According to r2SCAN+rVV10, a single Ru adatom on Cu(100) with Ag in a quarter of its top layer (remark: not checked against measurements; the adatom is metastable, as it's lower once it enters or rearranges the surface; the added element's arrangement is assumed) has an adatom migration barrier for hopping in the most favorable direction of 0.611 eV and an exchange diffusion barrier with a surface atom of 0.421 eV.

According to r2SCAN+rVV10, an isolated Mo adatom on one Au layer pseudomorphic with Ru(0001) (remark: not checked against measurements; the added element's arrangement is assumed) has an adatom migration barrier for hopping in the most favorable direction of 0.034 eV.

According to RPBE, one adsorbed Zn atom on an Mo(110) substrate (remark: the same calculation in r2SCAN+rVV10 missed its lab check on barriers) has an adatom migration barrier for hopping in the most favorable direction of 0.182 eV.

At the RPBE level, a single Pd adatom on W(110) (remark: the same calculation in r2SCAN+rVV10 missed its lab check on barriers) shows an adatom migration barrier for hopping in the most favorable direction of 0.443 eV.

According to r2SCAN+rVV10, an isolated Cu adatom on 2 ML of pseudomorphic Ni on Co(0001) (remark: not checked against measurements; the added element's arrangement is assumed) has an adatom migration barrier for hopping in the most favorable direction of 0.084 eV.